First-principles data

At the PBEsol on r²SCAN+rVV10 geometries level, an m-ZrO2 (110) slab in vacuum (P21/c, 8 cation layers) (3 × (O → NH) per face per cell, cell area 39 Å²) (remark: not checked against measurements) shows a surface energy γ (mean of both faces, relative to the crystal and free NH3 and H2O at 0 K) of 2.66 J/m2, an energy with respect to the bulk monoclinic (P21/c) phase and isolated NH3 and H2O molecules at 0 K of 800.6 meV per cation and a reaction energy ΔE per replacement of O with NH on the pristine film, consuming NH3 and releasing H2O (negative if favourable) of 1.034 eV.
According to PBEsol on r²SCAN+rVV10 geometries, an m-HfO2 (011) slab in vacuum (P21/c, 5 cation layers) (uncovered surfaces) (remark: not checked against measurements) has a surface energy γ (mean of both faces) of 1.79 J/m2, an E_rel (reference: bulk monoclinic P21/c) of 835.2 meV per cation and an absolute vacuum-level difference between the two surfaces of 0.56 eV.
At the LDA on r²SCAN+rVV10 geometries level, a freestanding Hf0.5Zr0.5O2 membrane with (111) faces and 5 cation layers, derived from the centrosymmetric Pbcn polymorph (indexed with a = 4.9 Å, b = 5.7 Å, c = 5.2 Å, alternating Hf/Zr layers, no adsorbates) (remark: not checked against measurements; it may have no barrier to the lower form; only metastable) shows a surface energy γ (mean of both faces) of 1.50 J/m2, an E_rel (reference: bulk monoclinic P21/c) of 648.1 meV per cation and an absolute vacuum-level difference between the two surfaces of 0.14 eV.